Computed values

crystal	functional	remark	result
I4/mmm barium peroxide (001) covered by F-43m SiGe(110)	r2SCAN+rVV10 with HSE06 band edges	-	valence offset (film less substrate) 1.14 eV; conduction offset (film less substrate) -1.71 eV
MgPt/a-HfSiO4	r2SCAN with HSE06 band edges	a learned potential made the glass; doubtful	hole barrier 4.957 eV
P-4m2 AlInP2(100) [zincblende (110)] grown on I-42d cadmium germanium arsenide (100)	r2SCAN+rVV10	-	work of separation 0.90 J/m²; shortest distance across 2.33 Å; interface dipole 0.77 eV
Pnma yttrium scandate (001) grown on P-6m2 tungsten carbide (10-11)	r2SCAN+rVV10	an idealized interface; this method failed its lab check	inverse interface capacitance with relaxed ions -0.7 m²/F; added equivalent oxide thickness with relaxed ions -0.2 Å
tungsten(110)–orthorhombic perovskite-type yttrium orthoaluminate (001) interface	r2SCAN+rVV10	-	spacing 1.80 Å
calcium/gallium antimonide (110) Schottky contact	r2SCAN with HSE06 band edges	this method failed a lab check: a barrier's change between two contacts on one III–V crystal; this method failed a lab check: a barrier's change between two nitrides or other such compounds on Si or Ge	electron barrier 0.35 eV; hole barrier 0.19 eV
palladium(111)/ML platinum diselenide junction	r2SCAN+rVV10	-	unrelaxed work of separation 1.737 J/m²; spacing 2.191 Å; work function of the contact 5.298 eV; change of vacuum level on adding the sheet -0.174 eV
tantalum monoboride/6H-SiC(000-1) Schottky contact	r2SCAN with HSE06 band edges	this method failed its lab check	electron barrier 1.19 eV; hole barrier 1.72 eV
P-3m1 Zr5Te6(10-10) grown on Im-3m tantalum(110)	r2SCAN+rVV10	-	work of separation 2.76 J/m²; shortest distance across 2.69 Å; contact potential -0.75 eV
amorphous Si0.8Y0.2O1.63N0.18 on GaN	r2SCAN with hybrid band edges	a learned potential made the glass	hole barrier 1.217 eV
Fm-3m lead selenide (110) grown on Fm-3m calcium fluoride (110)	r2SCAN+rVV10	-	work of separation 0.35 J/m²; shortest distance across 2.40 Å; interface dipole 1.01 eV
Fm-3m Co2MnSi(111) on P-3m1 TiS2(0001)	r2SCAN+rVV10 with HSE06 band edges	this method failed a lab check: a barrier's change between two metals on one substrate	electron barrier 0.23 eV; hole barrier 0.38 eV